Calculated properties

We ran PBEsol on HSE06 geometries on the B-Mn pair (B_Ga–Mn_Ga) in gallium nitride (charge 0, spin 2, about C1 symmetry, nucleus: Ga with 4 N at 1.94 to 1.96 Å, 3.24 Å from the atom with the most spin) and found that its ⁶⁹Ga quadrupole coupling constant is 2.92 MHz and its atomic spin population (Voronoi partitioning) is 0.013 electrons.